Computed values

short-circuited Mo(110)/ZrO2(001)/Mo(110) capacitor with a polar Pca2_1 film, 8 cation planes thick, bcc Mo strained to fit the film, abrupt single-domain model, polarization counted from cubic fluorite, with 1/2 O added and 1/2 H added for each outermost cation at its top interface, polarized away from the top interface / PBEsol on r2SCAN+rVV10 geometries (remark: not checked against measurements; includes any change in the interface's reconstruction) / hydroxylation energy of the stoichiometric interface relative to O2 and H2 at 0 K, uncorrected: -4.35 eV per OH added
short-circuited TiN(111)/Pca2_1-ZrO2(001)/TiN(111) heterostructure with each electrode terminated by its Ti plane, 8 cation planes thick, rock-salt TiN strained to fit the film, abrupt single-domain model, polarization counted from cubic fluorite, with 1/2 O added and 1/2 H added for each outermost cation at its top interface, polarized away from the top interface / LDA on r2SCAN+rVV10 geometries (remark: not checked against measurements; includes any change in the interface's reconstruction) / hydroxylation energy of the stoichiometric interface relative to O2 and H2 at 0 K, uncorrected: -6.18 eV per OH added
RuAl(110)/Pca2_1-Hf0.5Zr0.5O2(001)/RuAl(110) heterostructure under short-circuit boundary conditions, 8 cation planes thick, ordered alloy, CsCl-type RuAl strained to fit the film, abrupt single-domain model, polarization counted from cubic fluorite, with 1/2 O added and 1/2 H added for each outermost cation at its top interface, polarized away from the top interface / PBEsol with a finer k-mesh on r2SCAN+rVV10 geometries (remark: not checked against measurements; includes any change in the interface's reconstruction) / hydroxylation energy of the stoichiometric interface relative to O2 and H2 at 0 K, uncorrected: -3.95 eV per OH added
short-circuited RuO2(100)/Pca2_1-Hf0.5Zr0.5O2(001)/RuO2(100) heterostructure with each electrode terminated by its O plane, 8 cation planes thick, ordered alloy, rutile RuO2 strained to fit the film, abrupt single-domain model, polarization counted from cubic fluorite, with 1/2 O added and 1/2 H added for each outermost cation at its top interface, polarized away from the top interface / LDA on r2SCAN+rVV10 geometries (remark: not checked against measurements; an energy is sensitive to spin; the film became distorted at an interface; the reference film became distorted at an interface; includes any change in the interface's reconstruction) / hydroxylation energy of the stoichiometric interface relative to O2 and H2 at 0 K, uncorrected: -1.35 eV per OH added